Calculated properties

Q: What does r2SCAN-D4//PBE0-D3(BJ) give for the gas-phase reaction ZrCl4(py) → ZrCl4 + pyridine (py: pyridine) (remark: not checked against measurements)?
A: The bond-breaking enthalpy at 298 K is 89.2 kJ/mol.

Task: estimate the RPBE//rev-vdW-DF2 result for TiCpNCl adsorbed on N/Ti-terminated TiN(100) (remark: the same calculation in rev-vdW-DF2 missed its lab check).
Answer: formation energy relative to Ti(s), CH$_{4}$(g), HCl(g), NH$_{3}$(g) and H$_{2}$(g) 3.93 eV

Task: estimate the HSE06 + transition-state theory with a kT/h prefactor result for a regular O atom near the interface of amorphous Al2O3 on ZnO(11-20) (5.3 Å into the amorphous Al2O3 from interface 1, total charge +1, reaction: O-H → H on another O, sought towards the channel's middle) (remark: one path at one site in one model; not checked against measurements).
Answer: log10 k$_{f}$ (k$_{f}$ in s⁻¹, ZPE-corrected) at 125 °C 0.2, log10 k$_{f}$ (k$_{f}$ in s⁻¹, ZPE-corrected) at 400 °C 5.7, log10 of the ZPE-corrected reverse rate constant in s⁻¹ at 125 °C 1.5 and log10 of the ZPE-corrected reverse rate constant in s⁻¹ at 400 °C 6.4

Q: What does r2SCAN + T-matrix and Boltzmann transport give for Sn on Ge's site in diamond-cubic Ge [Fd-3m] (neutral, 1e20 defects/cm³) (remark: this method missed its lab check)?
A: The average phonon-defect scattering rate at 0.5 THz is 0.0065 ns⁻¹, the average phonon-defect scattering rate at 1 THz is 0.14 ns⁻¹, the average phonon-defect scattering rate at 1.5 THz is 1.8 ns⁻¹, the average phonon-defect scattering rate at 2 THz is 37 ns⁻¹, the average phonon-defect scattering rate at 3 THz is 21 ns⁻¹ and the average phonon-defect scattering rate at 4 THz is 4.2 ns⁻¹.